According to hybrid DFT (HSE06), SnSi3Ge2C2 (No. 6) (remark: doubtful: it includes the strain energy of another functional's geometry) has an energy relative to the composition-weighted average of SnSi5C2 and SnGe5C2 in their Pmm2 forms of 30.38 meV/atom.